Calculated properties

DFT (PBEsol) gives SnP [Pmma] an E_f of 0.1 eV/atom.

r2SCAN meta-GGA gives FeHfTe [F4̄3m, cubic] an E_f of -0.3 eV/atom.

r2SCAN meta-GGA gives Na2Ba2TeF4 [Cmmm] an E_f of -3.1 eV/atom.

r2SCAN+rVV10 gives aluminum oxybromide [Pmmn, orthorhombic] an E_f of -2.4 eV/atom.